| compound | symmetry | theory | crystallographic density D_x [g cm⁻³] | signed distance to the hull of all other phases (positive above) [meV/atom] | cohesive energy [eV/atom] |
|---|---|---|---|---|---|
| Mn2SnO6 | P4_2/mnm, tetragonal | r²SCAN+rVV10 | 5.95 | 50 | 5.04 |